Computed values

| formula | space group | case | method | remark | result | expt. |
|---|---|---|---|---|---|---|
| BaCd$_{3}$Te$_{4}$ | P4/mmm | same cell size and shape as BaCa$_{3}$Te$_{4}$ | LDA | - | density of states within about 0.2 eV of the Fermi level 0.509 states/eV per atom | - |
| Ga$_{4}$BAs$_{5}$ | I$\bar{4}$ | - | PET-MAD-S 1.6 (machine-learned potential) | - | bulk modulus 74 GPa | - |
| Cs$_{2}$KAlH$_{6}$ | Fm$\bar{3}$m | - | r2SCAN | - | Poisson's ratio (Hill average) 0.208; longitudinal speed of sound in a polycrystal 3.770 km/s; transverse speed of sound in a polycrystal 2.290 km/s; elastic Debye temperature 291.3 K | - |
| ScZnAsO | R-3m | - | PBEsol | - | elastic constant C44 57.30 GPa; Poisson's ratio (Hill average) 0.282; longitudinal speed of sound in a polycrystal 5.598 km/s; transverse speed of sound in a polycrystal 3.085 km/s; elastic Debye temperature 412.6 K | - |
| CrCoNi3 | Cm | - | r2SCAN | doubtful: the cells may be in different spin or electronic states, so their differences needn't come from the stated change | density of states within about 0.4 eV of the Fermi level 1.121 states/eV per atom; spin polarisation near the Fermi level -5.48 %; highest zone-centre vibration of the computed cell 278.4 cm⁻¹; largest spin moment on one atom 2.102 μB; energy of mixing from CrCo4 and CrNi4 in the I4/m structure 1.601 meV/atom | - |
| Mg$_{2}$CaBN$_{3}$ | P6$_{3}$/mmc | - | SevenNet-0 (machine-learned potential) | - | volume 14.4 Å³/atom | - |
| Ti$_{2}$NbSb | Ama2 | - | r2SCAN | - | volume 17.9 Å³/atom | - |
| MoSnO4 | P213 | +3% biaxial strain in the (001) plane, other dimensions held | DD-RSH-CAM | - | computed band gap 5.00 eV | - |
| CuO | P4$_{2}$/mmc | +3% isotropic strain within the (100) plane | PBEsol+DMFT | - | largest lasting moment of a d shell in the paramagnet 0.861 μB; largest instantaneous moment of a d shell 0.952 μB | - |
| WRu$_{4}$Al$_{3}$ | I4/mmm | -1.5% axial strain in the [100] direction | MACE-MPA-0 (machine-learned potential) | - | lowest optical phonon at the zone centre (negative if imaginary) 116.2 cm⁻¹ | - |
| Ni$_{2}$TaPO$_{7}$ | Cm | - | HSE06 | not the ground state | mean distance from the Ta site to its 4 nearest neighbours 1.871 Å | - |
| defect chalcopyrite CoGa$_{2}$S$_{4}$ | - | - | LMBJ | - | largest spin moment on one atom 2.568 μB | - |
| LaYO$_{3}$ | P3m1 | - | LDA (VWN) | - | computed band gap 3.91 eV | - |
| Ge3Si11 | R3m | - | HSE06 | doubtful: it includes the strain energy of another functional's geometry | formation energy 0.01 eV/atom | - |
| davemaoite (CaSiO$_{3}$) | Pm$\bar{3}$m | +3% isotropic strain within the (110) plane | PBEsol | - | lowest optical phonon at the zone centre (negative if imaginary) 155.6 cm⁻¹; mean electronic relative permittivity 3.894; long-wavelength refractive index (mean over directions) 1.973 | unstrained CaSiO3 (wollastonite, P-1): refractive index 1.627 (at 589 nm, mean over optical directions) |
| KRbNa2S2 | P4mm | - | HSE06 | - | density 2.397 g/cm³; mean distance to the nearest neighbour 2.970 Å; lattice constant a 4.651 Å; lattice constant c 7.514 Å; mean distance from the K site to its 9 nearest neighbours 3.465 Å | - |
| V2Nb3N5 | P-6m2 | - | r2SCAN | - | computed band gap 0.00 eV | - |
| Ag$_{2}$LiSb | P6$_{3}$/mmc | - | PET-OMat-S (machine-learned potential) | - | shear modulus (Hill average) 16.31 GPa; Young's modulus (Hill average) 44.16 GPa; elastic constant C11 75.51 GPa; elastic constant C12 33.84 GPa; elastic constant C13 26.39 GPa; elastic constant C33 139.2 GPa | - |
| Mo3Al | Immm | - | SG4 | - | volume 15.1 Å³/atom | - |
| Ga$_{7}$PSb$_{6}$ | I$\bar{4}$m2 | - | LDA | doubtful: it includes the strain energy of another functional's geometry | formation energy -0.13 eV/atom | - |
| Rb$_{2}$NbSeI$_{2}$Br$_{3}$ | Fmm2 | - | PET-MAD-S 1.6 (machine-learned potential) | - | formation energy -1.43 eV/atom | - |
| TmBi$_{2}$O$_{4}$Br | P4/mmm | +1.5% isotropic strain within the (001) plane | HSE06 | - | computed band gap 0.00 eV | - |
| LuZr$_{3}$ | P$\bar{6}$m2 | - | r2SCAN | - | resistivity from phonons at 300 K (in the basal plane) 67.05 μΩ cm; resistivity from phonons at 300 K (along c) 131.1 μΩ cm; electron-phonon coupling constant λ 0.492; electrons' mean free path at 300 K 2.940 nm | - |
| Ag$_{3}$CuCl$_{4}$ | I$\bar{4}$2m | - | GFN1-xTB (tight binding) | - | computed smallest direct gap 1.866 eV | - |